DFT results

compound & functional & remark & result \\
\hline
TaN (10$\bar{1}$0) (P$\bar{6}$2m) contact to tetragonal NaMgAs (001), coincidence cell 2 & r2SCAN+rVV10 with HSE06 band edges & this method failed a lab check: a barrier's change between two metals on one substrate & Schottky barrier height for electrons 0.133 eV; Schottky barrier height for holes 1.62 eV \\
fcc Pt (100) contact to cubic SrSe (100) & r2SCAN+rVV10 with HSE06 band edges & this method failed a lab check: a barrier's change between two metals on one substrate & Schottky barrier height for electrons 1.38 eV; Schottky barrier height for holes 1.56 eV \\
TiAl on BeTe(001) & r2SCAN with HSE06 band edges & this method failed a lab check: a barrier's change between two contacts on one III–V crystal; this method failed a lab check: a barrier's change between two nitrides or other such compounds on Si or Ge & Schottky barrier height for electrons 1.55 eV; Schottky barrier height for holes 0.856 eV \\
a-Al$_{0.8}$Hf$_{0.2}$O$_{0.97}$N$_{0.42}$–4H-SiC interface & r2SCAN with hybrid band edges & a learned potential made the glass; this method failed a lab check: barrier for electrons & electron injection barrier 0.880 eV \\
RuAl (110)/Ca-terminated CaZrO$_{3}$ (010) (orthorhombic perovskite type) stack & r2SCAN+rVV10 with HSE06 band edges & - & Schottky barrier height for electrons 1.99 eV \\
Ir (111)/SnO$_{2}$ (110) (rutile type) stack & r2SCAN+rVV10 with HSE06 band edges & - & Schottky barrier height for electrons 0.258 eV \\
hexagonal Ru (10$\bar{1}$0) contact to tetragonal PbClF (001) & r2SCAN+rVV10 with HSE06 band edges & this method failed a lab check: a barrier's change between two metals on one substrate & Schottky barrier height for electrons 0.645 eV; Schottky barrier height for holes 3.64 eV \\
orthorhombic Cu$_{3}$Ge (100) contact to rosiaite-type PbSb$_{2}$O$_{6}$ (11$\bar{2}$0) & r2SCAN+rVV10 with HSE06 band edges & this method failed a lab check: a barrier's change between two metals on one substrate & Schottky barrier height for electrons 1.17 eV; Schottky barrier height for holes 2.05 eV \\